Crystal	Symmetry	System	Functional	Remark	Result
(10-10) InNi2Mg surface	P6_3/mmc, hexagonal	3.7-Å-thick slab	r²SCAN	-	density of electronic states g(E) within roughly 0.2 eV on either side of the Fermi level 0.791 states/eV per atom
(110) AgRuZrSc surface	P4mm, tetragonal	4.5-Å-thick slab	LDA	-	density of electronic states g(E) within roughly 0.2 eV on either side of the Fermi level 0.751 states/eV per atom
(110) Y3Te2Se surface	I4/mmm, tetragonal	8.9-Å-thick slab	HSE06	-	E_vac − E_F 2.5 eV
aluminium arsenide	P4_2/mnm, tetragonal	Sb substituting for As (Sb_As), on 1 of 16 sublattice sites	r2SCAN+D3(BJ)	doubtful: it includes the strain energy of another functional's geometry	substitutional energy 1.0 eV
NbTa2TiC4	P4mm, tetragonal	Mo substituting for Ta (Mo_Ta) (site 1 of 2), on 1 of 8 sublattice sites	GGA-PBEsol	doubtful	substitutional energy 1.4 eV
(110) Al2La3Mg surface	P4/mmm, tetragonal	5.3-Å-thick slab	r2SCAN+SOC	-	density of electronic states g(E) within roughly 0.2 eV on either side of the Fermi level 1.006 states/eV per atom
BiIn3Te2	I4/mmm, tetragonal	Sn substituting for In (Sn_In) (next to 4 Bi and 2 Te), on 1 of 15 sublattice sites	GGA-PBEsol	-	density of electronic states g(E) within roughly 0.4 eV on either side of the Fermi level 0.369 states/eV per atom
PtPdV6Ge4	Pm	-	MS-PBEl	-	density of electronic states g(E) within roughly 0.4 eV on either side of the Fermi level 0.672 states/eV per atom